Calculated properties

Compound  Symmetry  Case  Functional  γ_(112̄) for the most stable termination [J/m²]  Electron work function ϕ of the (112̄) facet in its energetically favoured termination [eV]
Ta-Nb-W compound Ta₄Nb₅W₂  P1̄  face: (1 1 -2)  r2SCAN  2.35  4.70